Simulation summary

When adsorbed SiHCl$_3$ on Si-terminated NbSi$_2$(10-12) carrying 6.5 pre-adsorbed Br per nm² (in-plane cell area 1.53 nm²) is calculated with rev-vdW-DF2 (remark: the surface itself rearranges), the longest intra-adsorbate Cl-Si bond length is 2.05 Å and the adsorbate Si–H bond length is 1.47 Å.
When S on Si's site next to Te on Si's site in diamond cubic Si (Fd-3m) (net spin 0 μB at charge +2 and 1 μB at charge +1) is calculated with HISS (remark: such values missed their lab check), the reorganisation energy λ for q = +2, starting at the q = +1 equilibrium geometry is 0.02 eV, the Huang–Rhys factor in charge state +2, starting from the geometry of charge state +1 is 0.82, the effective vibrational energy ħΩ of the charge +2 state along the +2/+1 configuration coordinate is 30 meV, the reorganisation energy λ for q = +1, starting at the q = +2 equilibrium geometry is 0.02 eV, the Huang–Rhys factor in charge state +1, starting from the geometry of charge state +2 is 0.76 and the effective vibrational energy ħΩ of the charge +1 state along the +2/+1 configuration coordinate is 28 meV.